Simulation summary

| formula | symmetry | system | theory | remark | result |
|---|---|---|---|---|---|
| CHCHN adsorbed on Si-terminated NiSi2(111) | - | - | rev-vdW-DF2 | this method missed its lab check | formation energy (against CH4(g), NH3(g) and H2(g)) 2.86 eV |
| gas-phase reaction TaF5(CO) → TaF5 + CO | - | - | PBE0-D3(BJ) | - | Ta-C distance to the leaving ligand in the reactant 2.504 Å; total Wiberg-Mayer bond order to the leaving ligand 0.29; relaxed force constant of the bond that breaks 50 N/m; Bader charge on the leaving ligand in the reactant 0.07 e; electronic dissociation energy to unrelaxed fragments 61 kJ/mol |
| a-In–Ga–Zn–O with cation ratio In:Ga:Zn = 1:1:4 | - | O atom (bonded to 1 In, 1 Ga and 1 Zn; 3.27 Å from the defect) at interstitial H (charge +1; as a hydroxyl; nearest metals Zn at 2.3 Å, Zn at 2.4 Å, Zn at 2.4 Å, In at 2.5 Å and Zn at 2.6 Å) | r2SCAN | such values missed their lab check; a learned potential made the glass; includes a lasting rearrangement of the glass | quadrupole coupling C_Q of ¹⁷O 5.49 MHz; field-gradient asymmetry η 0.48 |
| polar orthorhombic (Pca21) HfO2 with Y on 6.25% of the cation sites, compensating vacancies on 1.56% of the O sites and uncompensated vacancies on 1.56% of the O sites | - | stress-free, one quasi-random Hf30Y2O62 cell | HSE06 on r2SCAN+rVV10 geometries | not checked against measurements | calculated band gap (counting any defect levels) 2.2 eV |
| a-InGaZnO4 at a low density of 4.75 g/cm³ | - | O atom (neighbours Ga at 1.89 Å (which has 4 O), In at 2.10 Å (5 O), In at 2.11 Å (4 O); 3.02 Å from the defect) at an O vacancy (charge +1; the missing O was bonded to 1 In and 2 Ga; nearest metals In at 1.8 Å, Ga at 1.8 Å, Ga at 2.8 Å, Ga at 3.2 Å and Zn at 3.6 Å) | HSE06 on r2SCAN geometries | not checked against measurements; a learned potential made the glass; this form is never the stable one in HSE06 | isotropic ¹⁷O hyperfine coupling -84.0 MHz; principal ¹⁷O hyperfine value (smallest in size) -74.0 MHz; principal ¹⁷O hyperfine value (middle in size) -74.0 MHz; principal ¹⁷O hyperfine value (largest in size) -106 MHz |
| polar dissociation of an isolated SiHCl2I molecule to SiHCl2⁺ and I⁻ by electron impact | - | - | B2GP-PLYP-D3(BJ)//ωB97X-D3(BJ) | not checked against measurements | thermochemical threshold energy at 0 K 7.97 eV |
| freestanding 1T-HfS2 monolayer with one Al adatom | - | - | dielectric-dependent range-separated hybrid r2SCAN | such values missed their lab check | transition level above valence band (+2/+1) 1.38 eV; transition level below conduction band (+2/+1) 1.68 eV; transition level relative to the vacuum level (+2/+1) -6.12 eV |
| a-In–Ga–Zn–O with cation ratio In:Ga:Zn = 2:1:2 | - | O atom (bonded to 1 In, 1 Ga and 1 Zn; 2.53 Å from the defect) at an O vacancy (charge 0; the missing O was bonded to 2 Ga and 1 Zn; nearest metals Ga at 1.4 Å, Ga at 1.7 Å, Zn at 2.0 Å, Zn at 3.0 Å and In at 3.2 Å) | HSE06 on r2SCAN geometries | such values missed their lab check; a learned potential made the glass | quadrupole coupling C_Q of ¹⁷O 5.03 MHz |
| a-In–Ga–Zn–O with cation ratio In:Ga:Zn = 3:1:1 | - | Ga atom (neighbours O at 1.81, 1.82, 1.87 and 1.87 Å; nearest metal In at 3.00 Å), defect-free, quenched sample 3 | r2SCAN | not checked against measurements; a learned potential made the glass | initial-state Ga 1s binding-energy shift (relative to its element's mean in the defect-free film) -0.07 eV |
| initially bare Al(110), after adsorbing 4.4 Cl per nm² | - | 0.90 nm² cell | r2SCAN+rVV10 | this method missed its lab check on level shifts | work function 5.17 eV; change in work function from the unmodified surface 0.99 eV |
| gaseous OsCl3 | - | name: osmium trichloride | binary-encounter-Bethe (BEB) theory on Hartree-Fock orbitals with an ωB97M-V threshold | not checked against measurements; Hartree-Fock's electronic state may differ from DFT's | electron-impact ionization rate coefficient (Maxwellian electrons, kT = 2 eV) 2.1e-16 m³/s; electron-impact ionization rate coefficient (Maxwellian electrons, kT = 3 eV) 2.1e-15 m³/s; electron-impact ionization rate coefficient (Maxwellian electrons, kT = 5 eV) 1.6e-14 m³/s; electron-impact ionization rate coefficient (Maxwellian electrons, kT = 10 eV) 8.9e-14 m³/s |
| gas-phase ion-pair formation e⁻ + AlH2(NHMe) → AlH2⁻ + NHMe⁺ (rearranged) + e⁻ | - | - | ωB97M-V//ωB97X-D3(BJ) | not checked against measurements | thermochemical threshold energy at 0 K 9.22 eV |
| gas-phase reaction VEt4 + NH3 → VEt3(NH2) + C2H6 | - | - | CCSD(T)//PBE0-D3(BJ) | not checked against measurements | reaction enthalpy at 298 K -113.0 kJ/mol |
| Pd | Fm-3m, #225 | S–vacancy complex | r2SCAN | not checked against measurements; run without spin, though r2SCAN would give the crystal moments | log10 of the vacancies per host atom needed to trap half of the S (100 °C) -19.5; log10 of the vacancies per host atom needed to trap half of the S (400 °C) -11.6; log10 of the vacancies per host atom needed to trap half of the S (800 °C) -7.9 |
| Mo | Im-3m, #229 | Ta at a substitutional site (Ta_Mo) | PBEsol + defect scattering theory | spin-orbit coupling would change it | residual resistivity in the dilute limit 0.284 μΩ cm per at.% |
| H in place of O in the a-Al2O3 stack between TiN(001) electrodes | - | 1.9 Å from the electrode's outer plane at interface 1, at a site bonded to 3 Al + 1 Ti, 8.6×10¹³ per cm² | LAK | one site in one model; includes another atom's leaving its site | number of Bader electrons that the electrode gains from the defect 0.77; Bader charge of the H atom -0.84 e |
| amorphous SiO2 with 4.1 Si-CH3 per nm² | - | N atom (in a molecule with no bond to the surface; bonded to 2 H and C; donating an H bond to O) of intact adsorbed (3-aminopropyl)triethoxysilane, coverage 0.69 per nm² | HSE06 ΔSCF on r2SCAN+rVV10 geometries | its lab check passed, but had no case like this; one small patch, and a learned potential made the glass | core-level N 1s binding energy (from the vacuum level of the adsorbate-free surface, calibrated to one measured line) 403.36 eV |
| HfZrO4 | P-1 | interstitial Fe, an ordered alloy | r2SCAN with HSE06 band edges | a lower state may be missing; less sure for a partly filled d or f shell; the host's gap may be too narrow | transition level above valence band (+3/+2) 2.11 eV; transition level below conduction band (+3/+2) 3.27 eV; transition level above valence band (+2/+1) 3.19 eV; transition level below conduction band (+2/+1) 2.19 eV; transition level above valence band (+1/0) 4.19 eV; transition level below conduction band (+1/0) 1.19 eV |
| amorphous In-Ga oxide (In:Ga = 2:1) | - | Ga atom (bonded to 5 O; to 4 O without the defect; 3.54 Å from the defect) at an O vacancy holding one H (charge -1; as H on metal; the missing O was bonded to 3 In and 1 Ga; nearest metals In at 1.7 Å, Ga at 2.2 Å, In at 2.2 Å, Ga at 2.5 Å and Ga at 3.5 Å) | r2SCAN | not checked against measurements; a learned potential made the glass; metals trap two of the electrons, and in HSE06 such forms are almost never as stable as charge +1; without the cell's charged background, about 0.2 eV higher per unit of positive charge; with the core hole its sign may differ | initial-state Ga 1s binding-energy shift (relative to its element's mean in the defect-free film) 0.34 eV; initial-state Ga 1s binding-energy shift (relative to the same atom without the defect) 0.08 eV |
| isolated slab with 6 metal-atom layers built from bulk ferroelectric Pca21 ZrO2 in the (001) orientation | - | polar axis c, with 1 HF taken up on each face per 27 Å² cell, faces named by its polarization as cut | r2SCAN on r2SCAN+rVV10 geometries | not checked against measurements; the film left that phase as it relaxed, and what it became depends on the search; rough, as the bare film leaves this phase | energy change from the bare film (per HF taken up, negative if favorable) -2.613 eV |
| aqueous conversion of [Co(H2P2O7)(H2O)4] (octahedral, quartet, ligand bound by 2 phosphoryl O, protonated at phosphoryl O ×2) to [Co(H2P2O7)(H2O)5] (octahedral, quartet, ligand bound by 1 phosphoryl O, protonated at phosphoryl O ×2) | - | balanced by liquid water; ligand, in any protonation state: pyrophosphate | r2SCAN-D4/SMD//B3LYP-D4 with no outer waters | not checked against measurements | standard Gibbs energy change at 25 °C 6.9 kJ/mol |
| reaction Co(tmeda)Cl2* → Co(CH3N(CH2)CH2CH2N(CH3)CH3)Cl2* + H* on Si-terminated CoSi2(111) | - | tmeda: tetramethylethylenediamine | harmonic transition-state theory on optB88-vdW//rev-vdW-DF2 | the same calculation in rev-vdW-DF2 missed its lab check on barriers | log10 of the forward rate constant in s⁻¹ (200 °C) 2.9; log10 of the forward rate constant in s⁻¹ (300 °C) 4.6; log10 of the forward rate constant in s⁻¹ (400 °C) 5.8; log10 of the backward rate constant in s⁻¹ (300 °C, per site at unit coverages) 4.5; log10 of the reaction probability per collision from the gas (300 °C) 0.0 |
| PtSe2 (top)/SnS2 (bottom) bilayer with antiparallel alignment and AbC AcB stacking | - | sites lettered from the bottom, anions in capitals, strained to a common lattice | rev-vdW-DF2 | not checked against measurements | electrostatic potential step (vacuum above minus below) 125.9 mV; interlayer shear mode of rigid layers 17.8 cm-1; interlayer breathing mode of rigid layers 29.9 cm-1 |
| rock-salt MgO with 1 Ca for Mg in 16 formula units | - | stress-free, space group Im-3m, pseudocubic axes a ≤ b ≤ c, single domain at 0 K and fixed strain | LDA | the same calculation in r2SCAN+rVV10 missed its lab check; r2SCAN+rVV10 misses the rise in permittivity seen in real (Be,Mg)O films | mean static permittivity 10.3; static permittivity along a 10.3; static permittivity along b 10.3; static permittivity along c 10.3 |
| a free-standing (-201) film of 6 cation layers cut from β (C2/m) Ga2O3 | - | indexed on a 12.2 × 3.0 × 5.8 Å cell, 2×1 cell, with 1 H2O taken up on each face per 45 Å² cell | one-shot HSE06 on r2SCAN+rVV10 orbitals and geometries | not checked against measurements; sensitive to the arrangement of H; the k-mesh can miss a band edge | electron affinity (from the bulk band edge, mean of both faces) 4.51 eV |
| the reaction CH2N* → HCN* + H* on Si-terminated ZrSi2(021) (axes c < a < b) | - | - | optB88-vdW//rev-vdW-DF2 | the same calculation in rev-vdW-DF2 missed its lab check | activation barrier from the adsorbed reactant 1.18 eV |
| isolated slab with 8 metal-atom layers built from bulk ferroelectric Pca21 HfO2 in the (101) orientation | - | polar axis c, with 2 × (OH⁻ added on the positive face and H⁺ added on the negative face) per 36 Å² cell | r2SCAN+rVV10 | not checked against measurements | mean bond length of O bound to 2 cations (at the polarization's negative face) 2.09 Å; mean Bader charge of O bound to 2 cations (at the polarization's negative face) -1.34 e; mean bond length of O bound to 3 cations (at the polarization's negative face) 2.12 Å; mean Bader charge of O bound to 3 cations (at the polarization's negative face) -1.31 e; mean bond length of OH bound to 2 cations (at the polarization's negative face) 2.21 Å; mean Bader charge of OH bound to 2 cations (at the polarization's negative face) -0.71 e |
| F⁻ production by DEA to gas-phase SiOF(OH) with SiO(OH) as the neutral fragment | - | - | r2SCAN-D4//ωB97X-D3(BJ) | not checked against measurements | thermochemical threshold energy at 0 K 2.88 eV |
| 4H-SiC | P63mc, #186 | Cd-on-Si substitution (Cd_Si), on the hexagonal site of Si, net spin 3 μB at charge +1 and 2 μB at charge 0 | r2SCAN | - | mass-weighted displacement ΔQ between the charge states (+1/0) 0.69 amu^½ Å; largest displacement of an atom between the charge states (+1/0) 0.04 Å |
| the reactant complex of the gas-phase ligand exchange Si(CH3)3(N(CH3)2) + AlCl3 → SiCl(CH3)3 + Al(N(CH3)2)Cl2 | - | singlet | PBE0-D3(BJ)//ωB97X-D3(BJ) | not checked against measurements | enthalpy at 298 K relative to the separated reactants -169.3 kJ/mol |
| an adlayer of atomic O on Ni-terminated δ-Ni2Si(100) (axes b < a < c) | - | 1.05 nm² cell | optB88-vdW//rev-vdW-DF2 | not checked against measurements; the surface itself rearranges; may be far too high, as forms that rebuild the surface were set aside | mean formation energy per adsorbate (12.4 per nm², against O2(g)) -2.55 eV; mean formation energy per adsorbate (13.4 per nm², against O2(g)) -2.48 eV |
| Si₂O≡Si• centre near the interface of SiO2 on Si0.75Ge0.25(001) pseudomorphically strained to Si | - | 0.7 Å into the Si0.75Ge0.25 from interface 2, total charge 0, reaction: Si• + H2 → Si-H + H | RPBE | one path at one site in one model; the released atom ends up bonded, not free; the same calculation in HSE06 missed its lab check | energy of the initial state relative to the neutral dangling bond alone and H2 in the gas 0.86 eV; energy of the transition state relative to the neutral dangling bond alone and H2 in the gas 1.21 eV; energy of the final state relative to the neutral dangling bond alone and H2 in the gas 0.80 eV; reaction energy from separated reactants to separated products 1.44 eV |